Compound & System & Functional & Remark & E_ads (negative for stable adsorption) [eV] \\
\hline
MeOH adsorbed on amorphous SiO2 with 4.1 Si-CH3 per nm² & adsorbed as the whole molecule, 0.69 per square nanometre & RPBE-D3//r2SCAN+rVV10 & not checked against measurements; one small patch, and a learned potential made the glass & -0.43 \\
AlMe2(OiPr) adsorbed on β-Si3N4(0001) with 6.0 OH and 6.0 NH per nm² & coverage 0.67 per nm², intact & HSE06-D3//r2SCAN+rVV10 & not checked against measurements; counts from the monomer, though the vapour can be largely dimers; the surface is metastable, as it has a lower form & -1.70 \\